Cu₂CdSnS₂Se₂ (space group Fmm2), bismuth at the selenium position (Bi_Se), on 1 of 8 sublattice sites / r²SCAN+D3(BJ) / calculated gap between filled and empty levels 0.000 eV
Zr₂TiVS₈ (space group P-3m1), neutral hydrogen in an interstitial position (Hᵢ), 36-site supercell / r²SCAN (remark: doubtful: the moment doesn't fit the electron count, so bands are partly filled on this k-mesh) / calculated gap between filled and empty levels 0.000 eV
CdCoC₂O₆ (space group R-3), nitrogen at the oxygen position (N_O), on 1 of 24 sublattice sites / GGA-PBEsol / calculated gap between filled and empty levels 0.000 eV
WMoS2Te2 (space group R3m), Cr substituting for Mo, 1 in 4 / M06-2X (remark: doubtful) / calculated gap between filled and empty levels 0.000 eV / net spin moment of the cell 0.500 μB / largest spin moment on one atom 3.105 μB
In2GaAl5N8 (space group Cm), neutral N vacancy (site 3 of 8), 32-atom cell / HSE / calculated gap between filled and empty levels 0.000 eV
CdZnO₂ (space group Cm), tin at the cadmium position (Sn_Cd) (site 4 of 4), on 1 of 8 sublattice sites / GGA-PBEsol / calculated gap between filled and empty levels 0.000 eV
Sn₃Si₁₃ (space group Cm), neutral silicon monovacancy (V_Si) (site 5 of 13), 32-site supercell / HSE / calculated gap between filled and empty levels 0.000 eV
Zr₂TiPdNi₃As₄ (space group Pm), rhodium at the palladium position (Rh_Pd), on 1 of 4 sublattice sites / HSE / calculated gap between filled and empty levels 0.000 eV